DFT results

## YbNiH3 (space group Pm-3m)
r²SCAN results
net spin moment: 0.00 μB/atom

## orthorhombic As1 In1 Te3 (space group Pnma)
HSE results
calculated band gap: 0.58 eV

## Pt3Al (space group Pm-3m)
r²SCAN results
crystallographic density D_x: 17.29 g/cm³
signed distance to the hull of all other phases (positive above): 18 meV per atom
atomisation energy per atom: 5.86 eV atom⁻¹
density of states at the Fermi level: 0.69 per eV per atom
experiment: Pt3Al (phase not stated): density = 17.453 g/cm³ (X-ray)

## Pt2Cu2Be (space group I4/mmm)
r²SCAN results
bulk elastic modulus: 207 GPa

## orthorhombic N2 Sc2 Zr1 (space group Immm)
r²SCAN results
atomic volume: 14.2 Å3/atom

## RaSr3Ti4O12 (space group P4/mmm)
HSE results
calculated band gap: 3.27 eV

## Ca4AuZn3 (space group P4/mmm)
r²SCAN results
crystallographic density D_x: 4.76 g/cm³
signed distance to the hull of all other phases (positive above): 55 meV per atom
atomisation energy per atom: 2.40 eV atom⁻¹
density of states at the Fermi level: 0.62 per eV per atom

## orthorhombic Ca1 Sn1 Sr1 (space group Pnma)
G0W0@r2SCAN results
calculated QP gap at the G0W0 level: 0.76 eV